Calculated properties

B3PW91 predicts that cubic Be3HgTe4 [P-43m, no. 215] (under biaxial strain of +1.5% in the (110) plane) has a calculated band gap of 2.1 eV.

DFT-HSE06 predicts that CsYIn2Br6 [R3] has a calculated band gap of 3.6 eV.

BEEF-vdW predicts that rhombohedral Bi (uniaxial strain ∥ [1-100]: +3%) has a calculated band gap of 0.0 eV. Measurements on unstrained Bi (R-3m) find a smallest direct gap of 0.01 eV (semimetal, gap at L point, approximate).

DFT-HSE06 predicts that rhombohedral Ga4HgP4Se [R3m, no. 160] (under biaxial strain of +0.75% in the (0001) plane) has a calculated band gap of 1.6 eV.

DFT (LDA) gives La2Au4Zn3Cd [C222] a calculated band gap of 0.0 eV.

HSE12 gives cubic O3PbTi [Pm-3m, no. 221] (cell parameters taken from PbWO3) a calculated band gap of 3.2 eV.

B1WC predicts that Ag2Al2STeSe2 [C2] (+1% biaxial strain in the (001) plane, other dimensions held) has a calculated band gap of 2.1 eV.

DFT-r2SCAN gives WS2 [R-3m] a calculated band gap of 0.0 eV. Measurements on WS2 (P63/mmc) find a band gap of 1.4 eV (indirect, bulk).

WC gives tetragonal BW2 [I4/mcm, no. 140] (under biaxial strain of -1.5% in the (110) plane) a calculated band gap of 0.0 eV. When unstrained BW2 (I4/mcm) is measured, the band gap is 0 eV (a metal, no gap).

r²SCAN+D3(BJ) predicts that hexagonal AuGaSSe [P63mc, no. 186] (cell parameters taken from InGaSSe) has a calculated band gap of 0.0 eV.

DFT-r2SCAN predicts that rhombohedral Al3As4B2N [R3m, no. 160] (cell parameters taken from Ga3B2NAs4) has a calculated band gap of 0.0 eV.

RS-DDH predicts that tetragonal GaNaO2 [I-42d, no. 122] (under biaxial strain of -2% in the (100) plane) has a calculated band gap of 6.0 eV.